Relaxed structures from a DFT study of an O vacancy near the interface of amorphous Y2O3 on amorphous SiO2

They can include metastable forms and reference structures, such as a clean host or a free molecule. Learned potentials proposed many of the starting structures, and made any amorphous part.

A periodic cell (O129Si35Y40, charge +1, net moment 1 μB), relaxed in r2SCAN:
204
Lattice="11 0 0 0 11 0 0 0 24.2653" pbc="T T T"
Si 1.234 5.924 0.152
Y 9.065 6.698 0.408
O 10.788 5.273 0.504
Y 7.291 9.642 0.453
Si 4.268 0.889 0.61
O 10.389 2.301 0.553
O 6.944 7.536 0.65
O 1.236 7.461 0.702
O 5.667 0.252 1.035
O 8.712 0.267 1.02
O 2.415 5.235 1.036
O 5.518 4.579 1.221
Y 5.098 6.685 1.155
O 9.13 8.583 1.448
O 7.931 3.074 1.693
O 3.797 8.385 1.716
O 3.282 1.554 1.751
O 0.782 0.061 1.888
Y 3.738 3.73 2.055
Y 10.072 3.97 2.265
O 8.63 5.835 2.341
Y 7.105 1.082 2.627
O 6.82 9.652 2.621
Y 2.058 7.05 2.805
Y 10.124 9.986 2.772
O 5.531 2.674 3.107
Y 7.614 7.728 3.124
Y 6.911 4.429 3.197
O 5.856 6.445 3.293
Y 1.849 1.047 3.462
O 0.438 2.808 3.562
O 3.295 5.162 3.658
O 0.685 8.578 3.732
Y 4.757 9.423 3.657
O 0.48 5.687 3.752
O 8.835 0.51 3.939
O 8.777 3.827 4.396
O 6.003 0.343 4.48
O 3.326 7.897 4.484
O 9.006 8.76 4.459
O 3.251 10.72 4.51
O 2.915 2.507 4.896
Y 10.376 7.139 4.927
Y 1.658 4.316 5.019
Y 9.926 2.024 5.095
Y 5.053 2.174 5.178
Y 4.55 6.188 5.184
O 6.27 8.377 5.249
O 0.598 0.322 5.285
O 5.974 4.3 5.397
Y 1.883 9.3 5.44
Y 7.564 10.244 5.374
O 9.042 6.277 6.413
O 0.455 2.982 6.531
Y 7.905 4.41 6.505
O 2.936 5.404 6.542
O 8.17 2.076 6.568
O 0.615 7.76 6.638
Y 2.075 1.374 6.727
O 4.282 1.431 7.176
O 4.178 8.126 7.389
Y 6.405 7.931 7.464
O 6.65 10.37 7.493
O 2.077 10.313 7.564
O 6.632 5.803 8.025
Y 2.329 6.964 7.979
Y 9.959 6.654 8.346
Y 7.604 1.153 8.397
Y 10.999 9.917 8.403
Y 4.309 10.209 8.383
O 8.924 8.732 8.495
Y 10.913 3.229 8.606
O 9.045 4.443 8.591
Y 4.245 2.829 8.827
O 0.823 5.278 8.757
O 9.879 1.139 8.88
O 2.056 2.147 8.954
O 0.563 8.055 9.224
O 6.462 2.848 9.399
O 5.842 8.653 9.545
Y 7.237 4.882 9.847
O 4.587 1.001 9.893
O 2.792 6.897 10.285
Y 7.758 9.067 10.332
O 3.198 9.65 10.328
O 7.824 0.203 10.537
O 0.538 10.554 10.473
O 8.595 6.639 10.589
O 3.605 4.028 10.659
Y 1.649 5.107 10.72
Y 2.532 0.73 10.845
Y 9.905 0.98 11.026
O 0.015 3.318 11.002
O 5.521 5.841 11.126
Y 1.391 8.546 11.127
Y 4.574 7.932 11.181
Y 6.1 1.565 11.488
O 0.124 6.482 11.578
Si 9.639 6.982 11.745
O 9.775 8.738 11.68
Si 4.624 4.657 11.799
O 8.233 2.457 11.948
O 5.546 3.48 12.327
O 0.973 1.446 12.389
O 6.421 9.001 12.38
O 4.082 0.862 12.517
Si 0.445 2.943 12.553
O 3.077 8.419 12.849
O 3.596 5.455 12.88
O 1.503 4.111 13.001
O 9.093 7.161 13.305
Si 9.553 8.743 13.35
Si 8.556 2.906 13.473
O 10.19 2.994 13.561
Si 6.87 9.752 13.738
O 8.535 9.926 13.697
O 6.219 0.283 13.777
O 7.994 4.378 13.917
Si 2.321 5.246 13.865
Si 4.549 0.498 13.993
O 0.031 8.852 13.969
O 1.319 6.518 14.051
Si 3.489 8.633 14.386
O 4.127 10.083 14.603
O 4.534 7.506 14.923
Si 0.885 7.817 14.931
O 4.062 1.59 15.072
O 6.657 8.96 15.132
O 6.883 6.36 15.213
O 2.711 4.817 15.355
Si 7.455 4.875 15.366
O 2.205 8.587 15.377
Si 5.969 7.586 15.681
O 6.275 3.897 15.883
O 0.142 4.281 15.935
O 10.985 7.506 16.212
Si 3.386 1.815 16.531
O 2.023 2.664 16.537
Si 1.679 4.222 16.458
O 8.66 4.843 16.46
O 9.453 2.332 16.815
Si 9.888 3.886 16.889
O 2.905 0.452 17.239
O 6.953 1.689 17.222
Si 6.029 3.041 17.226
O 4.473 2.679 17.349
O 5.834 7.556 17.305
O 9.049 8.512 17.646
Si 10.546 7.919 17.713
O 1.733 5.063 17.847
Si 8.456 1.586 17.858
O 4.179 9.39 17.981
O 9.008 0.097 18.098
O 6.798 9.811 18.115
O 10.385 4.087 18.428
Si 5.597 8.76 18.374
O 0.497 8.996 18.45
O 6.458 3.911 18.529
Si 8.348 9.69 18.503
O 10.604 6.598 18.6
Si 3.438 10.701 18.554
Si 0.434 5.241 18.839
O 4.459 0.734 19.256
O 8.397 2.329 19.301
O 2.371 10.223 19.666
Si 7.196 3.277 19.834
Si 1.103 9.264 19.934
O 5.62 8.497 19.975
O 8.49 9.332 20.086
O 0.912 5.25 20.365
O 6.125 2.378 20.638
Si 5.005 1.217 20.69
O 1.415 7.863 20.712
O 7.763 4.445 20.771
O 0.051 10.095 20.849
O 3.314 6.07 21.023
Si 1.736 6.344 21.231
O 8.389 6.954 21.32
O 5.685 10.908 21.325
Si 5.468 9.295 21.412
O 3.776 1.844 21.528
Si 8.291 8.555 21.472
O 5.897 6.126 21.609
Si 7.448 5.689 21.749
Si 4.41 5.834 22.191
O 4.172 8.932 22.189
O 6.897 8.944 22.235
Si 10.683 10.065 22.43
O 4.453 4.225 22.548
O 9.422 8.991 22.587
Si 3.671 2.818 22.819
O 1.349 6.123 22.779
O 10.194 0.501 23.032
O 8.003 1.885 23.335
O 7.804 5.274 23.267
O 0.988 9.799 23.286
O 2.245 2.794 23.48
O 4.061 6.679 23.499
Y 2.852 8.753 23.912
O 4.751 2.211 23.959
Y 6.804 3.449 24.093
O 3.28 10.936 24.07
Si 9.247 1.359 24.17
Y 1.205 0.98 24.262

A periodic cell (O129Si35Y40, charge +2), relaxed in r2SCAN:
204
Lattice="11 0 0 0 11 0 0 0 24.2653" pbc="T T T"
Si 1.243 5.931 0.159
Y 9.089 6.691 0.38
Y 7.308 9.632 0.436
O 10.394 2.295 0.525
O 10.805 5.258 0.493
Si 4.275 0.862 0.605
O 6.96 7.533 0.647
O 1.225 7.467 0.713
O 5.661 0.207 1.047
O 8.727 0.258 0.999
O 2.433 5.261 1.041
Y 5.113 6.677 1.137
O 5.528 4.568 1.196
O 9.155 8.569 1.428
O 3.292 1.535 1.742
O 7.935 3.054 1.661
O 3.814 8.38 1.698
O 0.789 0.072 1.873
Y 3.739 3.717 2.006
Y 10.065 3.946 2.222
O 8.636 5.806 2.296
Y 7.121 1.073 2.606
O 6.869 9.647 2.621
Y 10.141 9.979 2.742
Y 2.083 7.062 2.798
O 5.529 2.654 3.076
Y 7.648 7.705 3.093
Y 6.91 4.41 3.153
O 5.879 6.437 3.276
Y 1.863 1.044 3.45
O 0.455 2.818 3.543
O 3.316 5.139 3.641
Y 4.792 9.422 3.615
O 0.734 8.616 3.738
O 0.508 5.726 3.766
O 8.864 0.507 3.925
O 8.781 3.811 4.359
O 9.031 8.751 4.433
O 6.038 0.345 4.471
O 3.369 7.896 4.47
O 3.3 10.735 4.48
O 2.909 2.5 4.908
Y 10.428 7.186 4.938
Y 1.664 4.323 4.993
Y 9.951 2.025 5.07
Y 5.046 2.156 5.143
Y 4.572 6.157 5.148
O 6.289 8.382 5.231
O 0.635 0.339 5.303
Y 7.597 10.234 5.341
O 5.989 4.272 5.36
Y 1.958 9.319 5.434
Y 7.933 4.413 6.431
O 9.11 6.261 6.399
O 0.454 3.003 6.53
O 2.936 5.423 6.53
O 8.237 2.121 6.586
Y 2.072 1.408 6.729
O 0.634 7.857 6.667
O 4.293 1.451 7.188
Y 6.37 7.967 7.414
O 4.154 8.182 7.371
O 6.677 10.387 7.491
O 2.115 10.354 7.575
O 6.579 5.823 7.911
Y 2.344 6.978 7.959
Y 9.969 6.657 8.338
Y 0.036 9.879 8.34
Y 7.62 1.183 8.379
Y 4.31 10.243 8.365
O 8.957 8.749 8.476
Y 10.881 3.238 8.582
O 9.023 4.469 8.589
O 0.823 5.275 8.746
Y 4.243 2.848 8.827
O 9.901 1.135 8.875
O 2.052 2.198 9
O 0.581 8.046 9.229
O 6.472 2.869 9.44
O 5.845 8.653 9.523
Y 7.174 4.964 9.732
O 4.579 1.017 9.9
O 2.807 6.888 10.284
Y 7.757 9.106 10.274
O 3.214 9.66 10.33
O 7.827 0.25 10.528
O 8.574 6.665 10.54
O 0.569 10.545 10.457
O 3.64 4.027 10.7
Y 1.67 5.109 10.686
Y 2.547 0.725 10.841
Y 9.957 0.903 10.995
O 10.929 3.31 11.054
O 5.532 5.87 11.126
Y 1.405 8.541 11.12
Y 4.589 7.957 11.171
Y 6.072 1.566 11.477
O 0.102 6.466 11.539
Si 9.63 7.006 11.685
O 9.764 8.755 11.658
Si 4.671 4.67 11.819
O 8.255 2.229 12.248
O 5.653 3.521 12.322
O 0.947 1.431 12.422
O 6.415 9.045 12.356
O 4.088 0.908 12.535
Si 0.496 2.946 12.548
O 3.075 8.424 12.829
O 3.661 5.437 12.936
O 1.557 4.107 12.967
O 9.068 7.145 13.248
Si 9.534 8.727 13.331
Si 8.74 3.162 13.383
O 10.284 3.119 13.661
Si 6.865 9.768 13.726
O 8.533 9.921 13.694
O 6.229 0.308 13.795
Si 2.35 5.248 13.87
O 0.012 8.822 13.949
Si 4.555 0.516 14.008
O 1.334 6.514 14.017
O 7.929 4.232 14.154
Si 3.477 8.643 14.367
O 4.127 10.089 14.579
O 4.518 7.512 14.904
Si 0.883 7.804 14.914
O 4.069 1.585 15.109
O 6.646 8.962 15.112
O 6.866 6.367 15.201
O 2.652 4.814 15.377
O 2.191 8.599 15.351
Si 7.373 4.906 15.56
Si 5.943 7.604 15.669
O 6.168 3.963 16.022
O 0.058 4.311 15.998
O 10.994 7.483 16.198
O 1.93 2.621 16.435
Si 3.313 1.806 16.532
Si 1.616 4.192 16.463
O 8.596 4.91 16.611
O 9.314 2.385 16.784
Si 9.824 3.91 16.976
O 6.842 1.698 17.243
O 2.854 0.454 17.267
Si 5.903 3.04 17.325
O 5.809 7.548 17.288
O 4.34 2.709 17.388
O 9.078 8.509 17.645
Si 10.568 7.893 17.708
Si 8.361 1.586 17.849
O 1.719 4.965 17.884
O 8.961 0.11 18.043
O 4.185 9.414 17.958
O 6.802 9.784 18.084
Si 5.587 8.756 18.361
O 0.532 8.96 18.442
O 10.357 4.04 18.501
Si 8.35 9.685 18.484
O 6.343 3.877 18.636
O 10.616 6.554 18.571
Si 3.436 10.707 18.565
Si 0.428 5.197 18.875
O 4.461 0.744 19.262
O 8.336 2.312 19.295
O 2.388 10.207 19.682
Si 7.157 3.246 19.897
Si 1.12 9.241 19.933
O 5.609 8.484 19.955
O 8.481 9.35 20.072
O 0.897 5.237 20.398
Si 4.979 1.194 20.723
O 6.125 2.335 20.733
O 1.434 7.842 20.704
O 7.771 4.42 20.792
O 0.051 10.066 20.832
O 3.317 6.025 21.019
Si 1.749 6.331 21.24
O 8.389 6.953 21.278
O 5.641 10.873 21.343
Si 8.284 8.553 21.45
Si 5.448 9.258 21.404
O 3.741 1.831 21.541
O 5.902 6.116 21.584
Si 7.455 5.693 21.737
Si 4.423 5.812 22.182
O 4.146 8.878 22.162
O 6.886 8.918 22.216
Si 10.682 10.053 22.414
O 4.488 4.203 22.548
O 9.409 8.989 22.572
Si 3.686 2.809 22.834
O 1.367 6.144 22.79
O 10.203 0.496 23.006
O 8.006 1.87 23.312
O 7.812 5.289 23.256
O 0.985 9.785 23.274
O 2.277 2.813 23.532
O 4.077 6.656 23.489
Y 2.848 8.738 23.899
O 4.774 2.18 23.954
Si 9.254 1.349 24.144
Y 6.812 3.443 24.054
O 3.285 10.921 24.053
Y 1.214 0.974 24.244

A periodic cell (O129Si35Y40), relaxed in r2SCAN:
204
Lattice="11 0 0 0 11 0 0 0 24.2653" pbc="T T T"
Y 1.215 0.973 0
Si 1.238 5.893 0.163
Y 9.07 6.693 0.435
O 10.784 5.263 0.518
Y 7.311 9.635 0.468
Si 4.279 0.89 0.608
O 10.403 2.296 0.555
O 6.963 7.529 0.633
O 1.26 7.432 0.71
O 5.683 0.265 1.039
O 8.726 0.266 1.018
O 2.4 5.183 1.052
O 5.517 4.577 1.242
Y 5.131 6.688 1.184
O 9.151 8.577 1.478
O 3.289 1.571 1.731
O 7.944 3.071 1.698
O 3.818 8.38 1.724
O 0.804 0.059 1.889
Y 3.75 3.735 2.122
Y 10.076 3.963 2.284
O 8.633 5.832 2.356
Y 7.135 1.077 2.638
O 6.836 9.634 2.609
Y 2.084 7.042 2.831
Y 10.161 9.982 2.8
O 5.558 2.662 3.109
Y 6.927 4.428 3.223
Y 7.655 7.736 3.176
O 5.889 6.46 3.318
Y 1.873 1.063 3.457
O 0.464 2.821 3.558
O 3.326 5.196 3.686
O 0.727 8.584 3.729
Y 4.81 9.423 3.674
O 0.507 5.712 3.808
O 8.868 0.509 3.938
O 8.795 3.809 4.385
O 6.05 0.338 4.484
O 3.375 7.907 4.494
O 9.048 8.775 4.5
O 3.305 10.749 4.473
O 2.955 2.532 4.863
Y 10.429 7.175 5.005
Y 9.955 2.025 5.106
Y 1.684 4.327 5.051
Y 5.087 2.165 5.188
Y 4.596 6.215 5.247
O 0.631 0.316 5.261
O 6.332 8.4 5.27
O 5.998 4.291 5.396
Y 1.947 9.327 5.423
Y 7.604 10.279 5.431
O 0.487 2.97 6.523
Y 7.938 4.41 6.54
O 9.136 6.24 6.462
O 8.221 2.044 6.576
O 2.954 5.429 6.558
Y 2.113 1.367 6.726
O 0.665 7.898 6.656
O 4.299 1.437 7.154
O 4.239 8.117 7.411
Y 6.503 7.952 7.527
O 2.151 10.305 7.528
O 6.657 10.423 7.506
O 6.678 5.816 7.966
Y 2.347 7.005 7.998
Y 0.049 9.869 8.308
Y 4.371 10.211 8.399
Y 7.656 1.161 8.452
Y 9.931 6.619 8.476
O 8.881 8.718 8.495
Y 10.934 3.182 8.618
O 9.059 4.385 8.594
O 0.831 5.281 8.741
Y 4.238 2.862 8.789
O 9.917 1.033 8.892
O 2.09 2.124 8.897
O 0.559 8.046 9.227
O 6.416 2.865 9.289
O 5.915 8.669 9.583
O 4.617 1.048 9.903
Y 7.244 4.838 9.859
O 2.793 6.943 10.274
O 3.269 9.655 10.339
O 0.733 10.579 10.318
Y 7.842 9.028 10.447
O 8.621 6.636 10.549
O 7.809 0.289 10.638
O 3.585 4.06 10.613
Y 1.641 5.163 10.72
Y 2.604 0.73 10.832
O 0.185 3.331 10.896
Y 10.023 0.682 11.062
Y 1.333 8.557 11.143
O 5.519 5.821 11.161
Y 4.585 7.963 11.184
Y 6.114 1.673 11.481
O 8.016 3.251 11.512
O 0.058 6.495 11.57
O 9.826 9.428 11.647
Si 4.565 4.665 11.8
Si 9.489 6.239 11.909
O 0.915 1.393 12.387
O 5.36 3.459 12.431
O 6.437 8.996 12.44
O 4.125 0.835 12.529
Si 0.438 2.914 12.456
Si 8.795 4.045 12.678
O 3.493 5.482 12.83
O 3.059 8.395 12.848
O 1.463 4.047 13.032
O 9.024 7.343 13.064
Si 9.594 8.864 13.145
O 10.003 3.035 13.201
O 6.25 0.27 13.844
O 0.079 8.803 13.807
Si 6.907 9.731 13.805
O 8.549 9.886 13.843
Si 2.267 5.215 13.855
Si 4.585 0.466 14.005
O 7.898 4.299 13.997
O 1.246 6.457 14.078
Si 3.469 8.61 14.383
O 4.108 10.059 14.604
O 4.501 7.477 14.943
Si 0.839 7.82 14.87
O 4.085 1.548 15.099
O 6.604 8.948 15.196
O 2.691 4.768 15.333
O 6.859 6.339 15.258
Si 7.401 4.842 15.414
O 2.17 8.554 15.357
Si 5.932 7.565 15.707
O 6.209 3.893 15.945
O 0.104 4.215 15.906
O 10.901 7.593 16.148
Si 1.652 4.16 16.418
Si 3.367 1.772 16.529
O 1.989 2.6 16.489
O 8.624 4.806 16.49
O 9.413 2.292 16.822
Si 9.856 3.843 16.882
O 2.883 0.418 17.257
O 6.904 1.677 17.264
Si 5.968 3.023 17.273
O 5.791 7.515 17.337
O 4.412 2.653 17.387
Si 10.522 7.923 17.681
O 9.012 8.483 17.699
O 1.727 4.994 17.811
Si 8.414 1.57 17.877
O 4.141 9.348 18.014
O 8.959 0.08 18.13
O 6.759 9.782 18.142
O 10.379 4.058 18.414
Si 5.563 8.722 18.397
O 0.471 8.988 18.449
O 10.634 6.572 18.519
Si 8.307 9.669 18.534
O 6.392 3.888 18.582
Si 3.415 10.672 18.573
Si 0.439 5.212 18.803
O 4.454 0.692 19.269
O 8.38 2.336 19.309
O 2.341 10.21 19.685
Si 7.17 3.259 19.863
Si 1.074 9.244 19.937
O 5.599 8.463 19.999
O 8.453 9.333 20.121
O 0.913 5.242 20.333
Si 4.991 1.185 20.704
O 6.129 2.328 20.67
O 1.383 7.841 20.711
O 7.732 4.434 20.796
O 0.023 10.069 20.859
O 3.303 6.074 21.044
Si 1.719 6.326 21.233
O 8.377 6.943 21.34
Si 5.445 9.26 21.434
O 5.65 10.875 21.356
O 3.757 1.834 21.513
Si 8.27 8.544 21.501
O 5.885 6.129 21.645
Si 7.433 5.68 21.778
Si 4.394 5.829 22.217
O 4.146 8.888 22.201
O 6.874 8.922 22.261
Si 10.675 10.052 22.444
O 4.439 4.216 22.537
O 9.401 8.988 22.614
Si 3.663 2.807 22.809
O 1.328 6.084 22.779
O 10.2 0.496 23.033
O 8.019 1.894 23.335
O 7.801 5.259 23.288
O 0.984 9.78 23.293
O 2.231 2.777 23.451
O 4.045 6.653 23.538
O 4.755 2.196 23.931
Y 2.854 8.739 23.945
Y 6.801 3.436 24.119
O 3.293 10.924 24.078
Si 9.258 1.36 24.173

A periodic cell (O129Si35Y40, charge +1, net moment 1 μB), relaxed in r2SCAN:
204
Lattice="11 0 0 0 11 0 0 0 24.2653" pbc="T T T"
Si 1.237 5.907 0.156
Y 9.075 6.684 0.407
O 10.39 2.291 0.546
O 10.792 5.255 0.507
Y 7.306 9.627 0.459
Si 4.273 0.876 0.613
O 6.96 7.522 0.641
O 1.242 7.442 0.711
O 5.668 0.234 1.046
O 8.724 0.253 1.019
O 2.412 5.215 1.044
O 5.521 4.57 1.225
Y 5.12 6.679 1.162
O 9.149 8.563 1.46
O 3.287 1.555 1.743
O 7.936 3.055 1.686
O 3.813 8.373 1.721
O 0.791 0.056 1.881
Y 3.742 3.725 2.071
Y 10.067 3.947 2.257
O 8.631 5.81 2.329
Y 7.125 1.066 2.628
O 6.845 9.629 2.62
Y 2.081 7.033 2.817
Y 10.148 9.971 2.777
O 5.541 2.651 3.094
Y 7.651 7.71 3.139
Y 6.915 4.412 3.195
O 5.879 6.445 3.303
Y 1.863 1.048 3.449
O 0.456 2.812 3.554
Y 4.798 9.407 3.649
O 3.32 5.16 3.673
O 0.723 8.58 3.729
O 0.506 5.706 3.799
O 8.86 0.495 3.94
O 8.782 3.798 4.377
O 6.038 0.329 4.482
O 3.367 7.889 4.491
O 9.038 8.75 4.475
O 3.296 10.73 4.467
O 2.927 2.502 4.89
Y 1.675 4.311 5.033
Y 10.426 7.168 4.98
Y 9.951 2.015 5.09
Y 5.061 2.15 5.164
Y 4.591 6.188 5.214
O 0.628 0.306 5.276
O 6.315 8.37 5.272
O 5.99 4.271 5.388
Y 1.944 9.313 5.414
Y 7.591 10.24 5.392
O 9.13 6.231 6.441
O 0.474 2.962 6.529
Y 7.935 4.395 6.496
O 8.244 2.078 6.598
O 2.948 5.414 6.555
Y 2.091 1.356 6.722
O 0.636 7.89 6.676
O 4.292 1.413 7.157
O 4.229 8.111 7.415
Y 6.487 7.931 7.505
O 2.146 10.289 7.539
O 6.686 10.398 7.51
O 6.657 5.795 7.961
Y 2.353 6.985 7.982
Y 0.053 9.819 8.293
Y 7.656 1.157 8.428
Y 9.945 6.598 8.422
Y 4.358 10.193 8.377
O 8.886 8.671 8.518
Y 10.912 3.171 8.608
O 9.052 4.395 8.595
O 0.836 5.253 8.745
Y 4.23 2.848 8.766
O 9.916 1.008 8.889
O 2.076 2.137 8.925
O 0.559 8.008 9.25
O 6.406 2.84 9.325
O 5.902 8.649 9.578
Y 7.22 4.827 9.818
O 4.595 1.022 9.883
O 2.809 6.908 10.274
O 3.268 9.634 10.342
O 0.732 10.549 10.317
Y 7.81 9.077 10.414
O 7.801 0.305 10.638
O 3.62 4.014 10.64
O 8.604 6.594 10.583
Y 1.683 5.114 10.695
Y 2.592 0.719 10.812
O 0.125 3.345 10.933
Y 10.036 0.653 11.037
Y 1.383 8.551 11.133
O 5.537 5.802 11.168
Y 4.6 7.933 11.186
Y 6.059 1.624 11.448
O 8.08 3.247 11.514
O 0.088 6.451 11.596
O 9.797 9.388 11.646
Si 4.601 4.638 11.82
Si 9.531 6.386 11.884
O 0.888 1.385 12.381
O 5.435 3.446 12.437
O 6.459 8.998 12.433
O 4.101 0.845 12.512
Si 0.449 2.913 12.468
Si 8.759 3.881 12.784
O 3.525 5.452 12.846
O 3.072 8.374 12.842
O 1.482 4.038 13.033
O 9.042 7.338 13.11
Si 9.597 8.89 13.168
O 10.043 3.057 13.308
O 6.238 0.285 13.809
O 0.087 8.806 13.804
Si 6.9 9.748 13.8
Si 2.285 5.213 13.863
O 8.548 9.905 13.855
Si 4.569 0.477 13.99
O 7.903 4.413 13.994
O 1.26 6.459 14.067
Si 3.474 8.609 14.377
O 4.106 10.064 14.577
O 4.512 7.485 14.94
Si 0.848 7.817 14.872
O 4.071 1.559 15.078
O 6.593 8.983 15.196
O 2.696 4.777 15.345
O 6.88 6.386 15.282
O 2.177 8.556 15.351
Si 7.407 4.896 15.463
Si 5.929 7.601 15.723
O 6.233 3.905 15.93
O 0.108 4.23 15.915
O 10.899 7.593 16.139
Si 1.657 4.167 16.431
Si 3.362 1.779 16.517
O 1.984 2.604 16.478
O 8.646 4.83 16.499
O 9.402 2.307 16.808
Si 9.868 3.848 16.898
O 2.889 0.423 17.241
O 6.902 1.678 17.237
Si 5.972 3.024 17.259
O 5.784 7.534 17.345
O 4.414 2.67 17.355
Si 10.52 7.921 17.678
O 9.009 8.482 17.692
O 1.733 4.991 17.825
Si 8.41 1.567 17.863
O 4.141 9.367 18.022
O 8.963 0.08 18.105
O 6.76 9.793 18.142
O 10.387 4.048 18.427
Si 5.561 8.741 18.41
O 0.472 8.983 18.44
O 10.629 6.563 18.503
Si 8.31 9.674 18.528
O 6.399 3.89 18.563
Si 3.409 10.691 18.571
Si 0.44 5.212 18.813
O 4.437 0.724 19.266
O 8.367 2.326 19.297
O 2.328 10.23 19.674
Si 7.168 3.262 19.853
Si 1.073 9.249 19.928
O 5.6 8.47 20.005
O 8.453 9.342 20.116
O 0.903 5.251 20.343
Si 4.983 1.199 20.704
O 6.115 2.35 20.665
O 1.4 7.848 20.698
O 7.743 4.437 20.776
O 0.016 10.063 20.85
O 3.304 6.059 21.034
Si 1.725 6.335 21.228
O 8.372 6.95 21.326
O 5.654 10.887 21.34
Si 5.445 9.275 21.436
O 3.753 1.834 21.531
Si 8.267 8.549 21.493
O 5.886 6.12 21.626
Si 7.436 5.681 21.759
Si 4.398 5.823 22.205
O 4.144 8.909 22.201
O 6.874 8.931 22.26
Si 10.67 10.048 22.436
O 4.448 4.213 22.55
O 9.399 8.983 22.61
Si 3.666 2.808 22.826
O 1.334 6.11 22.776
O 10.194 0.491 23.027
O 8 1.868 23.334
O 7.804 5.258 23.27
O 0.98 9.78 23.284
O 2.242 2.789 23.488
O 4.05 6.661 23.517
Y 2.845 8.741 23.933
O 4.756 2.191 23.95
Y 6.802 3.433 24.095
O 3.281 10.924 24.077
Si 9.248 1.347 24.167
Y 1.207 0.97 24.255
